DFT results

La5Sn2Bi2 (Cmce) by r2SCAN → modulus of rigidity 23 GPa, Young's modulus 59 GPa
La5AlTe4 (I4/m) by r2SCAN+rVV10 → elongation of the equilibrium crystal shape 1.02, flatness of the minimum-surface-energy crystal shape 1, ⟨γ⟩_Wulff 0.66 J/m2, nanoparticle formation energy (size 5 nm) -1.352 eV atom⁻¹, equilibrium crystal shape (ECS) sphericity Ψ 0.84, relative area of the {001} form in the equilibrium morphology 34.4 %